Calculated properties

tetragonal BiOCl, 2D slab, 1-layer slab | r2SCAN+D3(BJ) | hole conductivity effective mass (directional harmonic mean): 0.791 m_0
InAgMgCaSe$_{4}$ in I$\bar{4}$ | PBEsol | hole conductivity effective mass (directional harmonic mean): 0.578 m_0 | G$_{Hill}$: 8.61 GPa | polycrystalline Young's modulus (Hill): 24.29 GPa | maximum zone-centre phonon frequency ω$_{max}$ of the modelled cell: 275.7 cm⁻¹ | mixing energy relative to Mg$_{2}$AgInSe$_{4}$ and Ca$_{2}$AgInSe$_{4}$ in the I$\bar{4}$2m structure: -1.397 meV/atom | Poisson's ratio (Hill): 0.411
Pb$_{6}$Te$_{3}$Se$_{2}$S in Pmm2 | r2SCAN+rVV10 (remark: doubtful) | hole conductivity effective mass (directional harmonic mean): 0.114 m_0
ScAlNa$_{2}$TeSe$_{3}$ in C2/m | HSE06 | hole conductivity effective mass (directional harmonic mean): 0.374 m_0 | mixing energy relative to Na$_{2}$AlScTe$_{4}$ and Na$_{2}$AlScSe$_{4}$ in the P2/m structure: 25.44 meV/atom
Cd$_{4}$SeTe$_{3}$ in Amm2 | r2SCAN | hole conductivity effective mass (directional harmonic mean): 0.218 m_0 | G$_{Hill}$: 14.29 GPa | polycrystalline Young's modulus (Hill): 38.59 GPa | Poisson's ratio (Hill): 0.350 | aggregate compressional wave velocity V$_{P}$: 3.319 km s⁻¹ | transverse sound velocity v$_{t}$ of the polycrystalline aggregate: 1.593 km s⁻¹
Zn$_{3}$MgS$_{2}$Se$_{2}$ in Pm | HSE06 | hole conductivity effective mass (directional harmonic mean): 0.492 m_0
SnCs$_{2}$BrCl$_{3}$I$_{2}$ in Fmm2 | PBEsol (remark: doubtful) | hole conductivity effective mass (directional harmonic mean): 0.870 m_0
AlFeCrHf in F$\bar{4}$3m | r2SCAN | hole conductivity effective mass (directional harmonic mean): 0.502 m_0 | G$_{Hill}$: 101.6 GPa | polycrystalline Young's modulus (Hill): 243.3 GPa | elastic tensor component C$_{11}$: 243.0 GPa | elastic tensor component C$_{12}$: 79.09 GPa | elastic tensor component C$_{44}$: 117.3 GPa
VPO$_{5}$ in P4/nmm, 2D slab, N = 2 layers | TASK | hole conductivity effective mass (directional harmonic mean): 1.562 m_0
W5S7Se3 in Cm, sheet, 2 layers | rVV10 | hole conductivity effective mass (directional harmonic mean): 1.013 m_0
Mg$_{5}$SrSe$_{5}$S in Cm | LDA | hole conductivity effective mass (directional harmonic mean): 0.397 m_0
Sb$_{2}$S$_{3}$ in P2$_{1}$/m, 2D slab, N = 2 layers | r2SCAN+rVV10 | hole conductivity effective mass (directional harmonic mean): 0.263 m_0
Ti$_{2}$Zr$_{2}$CaSr$_{2}$BaO$_{12}$ in R3m | LAK | hole conductivity effective mass (directional harmonic mean): 1.425 m_0
BaI$_{4}$ in P$\bar{1}$ | MS1 (remark: doubtful) | hole conductivity effective mass (directional harmonic mean): 0.628 m_0
ScInAlN3 in C2/c | TM | hole conductivity effective mass (directional harmonic mean): 0.608 m_0
PdP$_{2}$S$_{6}$ in C2 | r2SCAN+D3(BJ) (remark: doubtful) | hole conductivity effective mass (directional harmonic mean): 0.956 m_0
CsHgInCl6 in P312 | HISS (remark: doubtful) | hole conductivity effective mass (directional harmonic mean): 4.159 m_0
GeBi$_{2}$S$_{4}$ in R$\bar{3}$m, 2D slab, N = 2 layers | HSE06 (remark: doubtful) | hole conductivity effective mass (directional harmonic mean): 1.112 m_0
CoLa$_{2}$Ba$_{2}$Te$_{2}$O$_{12}$ in R$\bar{3}$ | r2SCAN (remark: doubtful) | hole conductivity effective mass (directional harmonic mean): 7.305 m_0
Nb$_{2}$GaInO$_{8}$ in P2 | PBEsol (remark: doubtful: two programs disagree under PBEsol) | hole conductivity effective mass (directional harmonic mean): 1.857 m_0
Al$_{2}$MgSe$_{4}$ in R$\bar{3}$m | r2SCAN+D3(BJ) | hole conductivity effective mass (directional harmonic mean): 0.795 m_0
Hg2Mg3STe2Se2 in Pm | r2SCAN (remark: doubtful: the gap is so narrow that the bands may be inverted) | hole conductivity effective mass (directional harmonic mean): 0.187 m_0
Li$_{5}$NaTe$_{2}$F$_{2}$ in I4/mmm | r2SCAN (remark: doubtful) | hole conductivity effective mass (directional harmonic mean): 0.379 m_0
Nb$_{2}$Ba$_{2}$O$_{7}$ in C2/m | r2SCAN+rVV10 | hole conductivity effective mass (directional harmonic mean): 2.639 m_0